Formula & Symmetry & System & Functional & Density of states within about 0.2 eV of the Fermi level [states/eV per atom] \\
\hline
ordered YAs$_{0.5}$Sb$_{0.5}$ & P6$_{3}$/mmc, #194 & - & vdW-DF-cx & 0.181 \\
(0 1 0) Ag$_{3}$TeSe$_{4}$ surface & Pmn2$_{1}$, #31 & 14.5 Å film & DFT-r2SCAN & 0.534 \\